crystal & symmetry & system & theory & result \\
\hline
Cs$_2$NiBr$_5$ (cesium nickel bromide) & I4mm & (100) surface, 18.8 Å film & r2SCAN & average nearest-neighbor distance ⟨d$_{NN}$⟩ 2.720 Å; distance between the top and bottom atomic planes of the slab 18.51 Å; minimum interatomic distance 2.362 Å \\
Hf$_2$TiNbN$_4$ (hafnium titanium niobium nitride) & R3m & (11$\bar{2}$0) surface, 7.8 Å film & r2SCAN & electronic DOS in a window of about ±0.2 eV centered on the Fermi energy 0.449 states/eV per atom \\